TASK predicts that O vacancy with added F near the amorphous Al₂O₃/amorphous SiO₂ interface (0.6 Å into the amorphous Al2O3 from interface 1) (remark: one site in one model; a metastable level in HSE06; includes a wider rearrangement of the stack; the same calculation in HSE06 missed its lab check) has a transition level above valence band of amorphous Al2O3 (0/-1) of 3.54 eV. PBEsol on HSE06 geometries gives C on B's site in BN (F-43m) (charge 0, spin 1/2, about C3v symmetry, nucleus: B with 4 N at 1.49 to 1.58 Å, 2.82 Å from the atom with the most spin, mean of 3 alike) (remark: this charge is never the stable one) an isotropic ¹¹B hyperfine coupling a of -4.64 MHz, an axial ¹¹B hyperfine coupling b (A∥ = a + 2b) of 1.08 MHz, a quadrupole coupling eQVzz/h of ¹¹B of -0.73 MHz and a net spin on the atom (in its Voronoi cell) of 0.005 electrons. ωB97X-D3(BJ) gives gaseous GeCl(OH)3⁺ (doublet, cation of: chlorotrihydroxygermane) a zero-point energy of 1.162 eV, a lowest harmonic wavenumber of 124 cm-1 and a highest harmonic wavenumber of 3833 cm-1. r²SCAN + T-matrix and Boltzmann transport predicts that Bᵢ in wurtzite aluminum nitride (charge +1, no free-carrier scattering, 1e20 defects/cm³, averaged over directions) (remark: this method missed its lab check on dopants that give free carriers; the defect's scattering is probably a little low) has a lattice thermal conductivity at 200 K of 254 W/(m K), a lattice thermal conductivity at 400 K of 123 W/(m K) and a lattice thermal conductivity at 600 K of 85.4 W/(m K). rev-vdW-DF2 gives Mo(NtBu)2(NMe2)2 adsorbed on bare Ru(0001) (coverage 0.63 per nm², intact) (remark: partly dissociated, with a bond stretched by over 18%) a shortest bond from adsorbate Mo to surface Ru of 2.34 Å. r²SCAN+rVV10 predicts that α-SiO₂(0001) (quartz, bare siloxane termination + 4.9 adsorbed HF per nm²) (1.44 nm² cell) (remark: a rebuilt layer, which a real surface needn't reach; from a provisional projection) has a mean F-Si ICOHP (added F bonded to 1 Si) of -9.02 eV and a mean F-Si bond order ICOBI (added F bonded to 1 Si) of 0.67. r²SCAN+rVV10//rev-vdW-DF2 gives solid Ir(C11H18P)(CO) (C11H18P has SMILES CCP(CC)CCc1cc[cH-]c1) (molecular crystal, space group Pna21, 4 formula units per primitive cell, hypothetical packing copied from the Rh analogue) (remark: the same calculation in rev-vdW-DF2 missed its lab check on differences between like compounds) a static sublimation energy (no vibrations) of 126.2 kJ/mol and a sublimation enthalpy at 298 K (estimated as the static energy minus 2RT) of 121.2 kJ/mol. transition-state theory on HSE06-D3(BJ)//r²SCAN+rVV10 gives the reaction O-H* + HfCl4 → O-HfCl3* + HCl at a full inhibitor layer of (dimethylamino)trimethylsilane (bound by SiMe3(NMe2) + H* → SiC3H9* + C2H7N; 2.7 per nm²) on native oxide of tungsten, modeled as amorphous WO₃ with 4.1 OH per nm² (1.46 nm² cell, gas at 10 Pa) (remark: not checked against measurements; from a constrained structure, not a true saddle; one patch of a glass that a learned potential made; the true top may be higher; with estimated vibrations) a Arrhenius activation energy of the reaction from the adsorbed state (250 °C) of 1.81 eV, a log10 of the rate constant of the reaction from the adsorbed state in s⁻¹ (250 °C) of -5.7 and a log10 of the reaction probability per collision (250 °C) of -17.9. r2SCAN predicts that an In atom (neighbours O at 2.06, 2.13 and 2.17 Å; nearest metal Zn at 2.71 Å; 2.14 Å from the defect) with the most spin in its sphere at an O vacancy holding one H (charge 0; as H on metal; the missing O was bonded to 2 In, 1 Ga and 1 Zn; nearest metals Ga at 2.0 Å, In at 2.1 Å, In at 2.2 Å, Zn at 2.4 Å and In at 3.4 Å) in amorphous In-Ga-Zn-O (In:Ga:Zn = 5:1:3) (remark: not checked against measurements; a learned potential made the glass; this method's Ga and In couplings were 30 to 70% too small in two measured radicals; the isotropic part lacks core polarization; this form is never the stable one in HSE06) has an isotropic ¹¹⁵In hyperfine coupling of 5178 MHz, a principal ¹¹⁵In hyperfine value (smallest in size) of 5076 MHz, a principal ¹¹⁵In hyperfine value (middle in size) of 5078 MHz and a principal ¹¹⁵In hyperfine value (largest in size) of 5380 MHz. r²SCAN on HSE06 geometries gives interstitial N in beta-Si3N4 (P63/m) (charge -2, spin 1/2, about C1 symmetry, nucleus: Si with 5 N at 1.77 to 1.86 Å, 1.79 Å from the atom with the most spin) (remark: this charge is never the stable one) a net spin on the atom (in its Voronoi cell) of -0.003 electrons. r²SCAN-D4//ωB97X-D3(BJ) gives dissociative electron attachment to gas-phase SnH₃ yielding SnH₂⁻ + H (remark: not checked against measurements) a thermochemical threshold energy at 0 K of 0.81 eV. r2SCAN predicts that the Cl_Si substitutional defect at the (111) twin boundary in MnP-type NiSi (one solute atom per 1.14 nm²) (remark: not checked against measurements) has a segregation energy from a substitutional site in bulk NiSi (negative if bound) (most stable site) of -0.67 eV. LAK + Boltzmann transport predicts that fcc Ir(111) with a flat, clean surface (102 Å² surface cell) (remark: the same calculation in r2SCAN missed its lab check) has a diffuseness 1 - p of electron scattering (share of drift momentum lost, 0 if specular) of 0.478, an added resistivity times thickness per surface of a thick film of 2.83 μΩ cm nm, a diffuseness 1 - p of electron scattering (share of drift momentum lost, 0 if specular) (before relaxation) of 0.482 and an added resistivity times thickness per surface of a thick film (if it were fully diffuse) of 5.92 μΩ cm nm. HSE06 ΔSCF predicts that an O atom (bonded to 3 Al at 1.74 to 1.97 Å; 1.1 Å from the defect's centre; 4.7 Å into the amorphous Al2O3 from the interface at the N face (000-1) of Al0.25Ga0.75N) at an O vacancy (charge +2; 3.9 Å into the amorphous Al2O3 from the interface at the N face (000-1) of Al0.25Ga0.75N) in a stack of Al₂O₃/Al₀.₂₅Ga₀.₇₅N(0001) interface (remark: atoms' shifts narrowly missed their lab check; one small model of the interface; the glass has partly ordered; includes a wider rearrangement of the stack; atoms move off their sites) has a core-level O 1s binding-energy shift (relative to the mean line inside the amorphous Al2O3 without the defect) of 1.18 eV. r2SCAN predicts that the (Si_Ga–Oᵢ) defect complex in β-gallium oxide (No. 12) (charge -1, on the Ga site with 4 O at 1.84 to 1.87 Å) (remark: such values missed their lab check) has an initial-state O 1s binding-energy shift from the perfect crystal (one atom 3.0 Å from the defect's centre, the lower in value of 2 sorts there) of -0.60 eV, an initial-state O 1s binding-energy shift from the perfect crystal (one atom 3.0 Å from the defect's centre, the higher in value of 2 sorts there) of -0.41 eV, an initial-state O 1s binding-energy shift from the perfect crystal (one atom 3.5 Å from the defect's centre) of -0.06 eV, an initial-state O 1s binding-energy shift from the perfect crystal (one atom 4.1 Å from the defect's centre) of -0.65 eV and an initial-state O 1s binding-energy shift from the perfect crystal (one atom 4.7 Å from the defect's centre) of -0.86 eV. RPBE//r²SCAN+rVV10 predicts that the etch step (*Si)2SiCl2 → the surface without it + SiCl2(g) (SiCl2 leaving; once the site has reacted with 1 Cl2) on Si(100)-(2×1) slab fully Cl-capped at the dimers, one Cl per dimer atom (1.18 nm² cell) (remark: r2SCAN+rVV10 missed its lab check on desorption; includes the strain of a crowded layer) has a reaction energy (to the separated products) of -0.36 eV and a desorption energy of the gaseous product of -0.27 eV.